{"formula": "LaBrClF", "sg": "R3m", "xc": "r²SCAN+rVV10", "minimum lanthanum–fluorine bond distance d_min [Å]": 2.42, "minimum chlorine–fluorine bond distance d_min [Å]": 2.98, "minimum lanthanum–bromine bond distance d_min [Å]": 3.13}